Simulation summary

Within PBEsol+D3(BJ), monoclinic ordered Cd0.25Hg0.25Zn0.5Te in Pm (remark: doubtful: it includes the strain energy of another functional's geometry) is found to have an E_f of -0.20 eV atom⁻¹.

Within DFT-LDA, tetragonal CoGe2 (cobalt digermanide) in I4/mcm (remark: doubtful: it includes the strain energy of another functional's geometry) is found to have an E_f of -0.21 eV atom⁻¹.

Within LAK, trigonal Pb2Pd4Mg3 in P-3m1 (remark: doubtful: it includes the strain energy of another functional's geometry) is found to have an E_f of -0.32 eV atom⁻¹.

rhombohedral ordered Ga0.375Al0.625P0.125As0.875 in R3m was studied in GGA-PBEsol, where its E_f equals -0.40 eV atom⁻¹.

tetragonal Sn5PdSb4 in I4/mmm was studied in PET-OMat-S (machine-learned potential), where its E_f equals -0.01 eV atom⁻¹.

Within rMS-RPBEl, tetragonal HfWO4 in P4/nbm (remark: doubtful: it includes the strain energy of another functional's geometry) is found to have an E_f of -2.13 eV atom⁻¹.

Ga2Se3S2 in Cm was studied in r2SCAN+D3(BJ), where its E_f equals -0.52 eV atom⁻¹.

Co2PdGeSi2 in P4/mmm was studied in MS0 (remark: doubtful: it includes the strain energy of another functional's geometry), where its E_f equals -0.20 eV atom⁻¹.

cubic La6C2SnSb in Fm-3m was studied in HSE, where its E_f equals -0.64 eV atom⁻¹.

tetragonal Pd5MnCd4 in P4/mmm (ferromagnetic configuration) was studied in DFT-LDA, where its E_f equals -0.33 eV atom⁻¹.

tetragonal GaFeCr2N in P4/mmm was studied in PET-OMat-S (machine-learned potential), where its E_f equals -0.27 eV atom⁻¹.

Within r2SCAN-L, NbPt in Pmma is found to have an E_f of -0.61 eV atom⁻¹.

Within PET-OMat-S (machine-learned potential), tetragonal Pb4CdS3Se2 in I4/mmm is found to have an E_f of -0.52 eV atom⁻¹.

Cd3AlGa2Bi3Te3 in Cc was studied in DFT-LDA (remark: doubtful: it includes the strain energy of another functional's geometry), where its E_f equals -0.16 eV atom⁻¹.

Within GGA-PBEsol, Hf2IrSi2 in C2/m is found to have an E_f of -0.98 eV atom⁻¹.

Within GGA-PBEsol, rhombohedral SnAl2MgO6 in R3 is found to have an E_f of -2.64 eV atom⁻¹.